Computed values

We ran DFT-r2SCAN on a neutral V(Ga) center in ordered FeGa0.25Al0.75 (No. 47) (at the Ga-rich extreme) and found that its defect formation energy is 1.83 eV.
We ran RPA+ on HSE06's orbitals on the lanthanum–vacancy pair moving on the titanium sublattice in rutile TiO2 (charge state -5) (remark: The guest and the vacancy have formal charges of one sign, so they may repel, and be kept together only by the definition; this method missed its lab check) and found that its energy barrier for migration in three dimensions is 2.26 eV.